Task: estimate the HSE06 with spin-orbit coupling result for BaCa2Bi2 (P-3m1, no. 164).
Answer: HSE06+SOC band gap indirectness (E_dir − E_g) 0.14 eV

Task: estimate the HSE06 with spin-orbit coupling result for K3Cu3P2 (R-3m, no. 166).
Answer: HSE06+SOC band gap indirectness (E_dir − E_g) 0.01 eV

Q: What does HSE06 with spin-orbit coupling give for Pb2Pt3Se6 (P3m1, no. 156)?
A: The HSE06+SOC band gap indirectness (E_dir − E_g) is 0.24 eV and the valence-band-edge valley splitting calculated with HSE06 is 85 meV.